DFT results

Q: What does transition-state theory with Eckart tunneling on PBE0-D3(BJ)//ωB97X-D3(BJ) give for the gas-phase reaction MoF6 + Si(OH)(NH2)3 → Mo(OSi(NH2)3)F5 + HF (second reactant: a molecular model of a silanol on nitride; surface modeled: silicon nitride) (remark: not checked against measurements)?
A: The log10 k_HPL at 100 °C (k in cm³/molecule/s) is -20.6, the log10 k_HPL at 200 °C (k in cm³/molecule/s) is -19.5, the log10 k_HPL at 300 °C (k in cm³/molecule/s) is -18.8 and the log10 k_HPL at 400 °C (k in cm³/molecule/s) is -18.3.

Q: What does PBEsol ΔSCF on r²SCAN+rVV10 geometries give for a surface O atom (bonded to 3 Hf; 3.9 Å below the adsorbate-free surface's top heavy atom) beside reacted MoOCl4 (split into Cl3MoO (on O) and Cl (on Hf)) on am-HfO2 with a surface OH concentration of 6.7 per nm² (adsorbed at a surface density of 0.84 × 10¹⁴ per cm²) (remark: its lab check passed, but had no case like this; one small patch, and a learned potential made the glass; other products may be lower)?
A: The O 1s core-level binding energy (CLBE, from the surface's pre-adsorption vacuum level, aligned to one measured peak) is 534.31 eV and the O 1s relative binding energy (substrate line set to zero) is -0.20 eV.

Task: estimate the ωB97M-V/SMD//B3LYP-D4 result for the first transition state in the aqueous cleavage of the Si-Si bond of Si(OH)F-Si on an edge of a ten-atom cage cut from silicon and capped with H, as on a (100) face (a cluster model of silicon) by HF (3 further explicit waters, etchant at 1 mol/L, associative path; at this point: Si-F forms and 2 H transfers).
Answer: bond order (Wiberg) of the Si–Si linkage to the departing fragment 0.91, IAO-derived charge of the silicon center 1.17 e, IAO charge q(Si) of the leaving atom -0.02 e and Wiberg bond order of the Si–F bond being formed 0.18

Q: What does harmonic transition-state theory on r²SCAN+rVV10//rev-vdW-DF2 give for the reaction Mo((CH3)3CN)* → Mo(CH3C(CH2)(CH3)N)* + H* on Mo(110) (remark: the same calculation in rev-vdW-DF2 missed its lab check on barriers; a bond is so stretched that an adsorbate may be little more than its pieces; a ligand is bound by another atom than usual; the barrier may be too low, as DFT didn't follow the whole path)?
A: The log10 of the rate constant of the forward reaction in s⁻¹ at 200 °C is 5.1, the log10 of the rate constant of the forward reaction in s⁻¹ at 300 °C is 6.4 and the log10 of the rate constant of the forward reaction in s⁻¹ at 400 °C is 7.3.